DFT results

## gas-phase reaction [Sb(OEt)3]2 → 2 Sb(OEt)3
ωB97M(2)//PBE0-D3(BJ) results
remark: not checked against measurements
dissociation enthalpy at 298 K: 63.1 kJ/mol

## Sb-doped polar orthorhombic Hf0.5Zr0.5O2 (Pca2₁) with Sb on 18.8% of cation sites and charge-compensating vacancies on 4.69% of O sites, stress-free, one quasi-random Hf13Zr13Sb6O61 cell, single domain, axis 1 the long one and 3 along the polarization as counted from fluorite
r2SCAN+rVV10 results
remark: not checked against measurements
piezoelectric constant d33,f of a clamped film (along c): -3.46 pm/V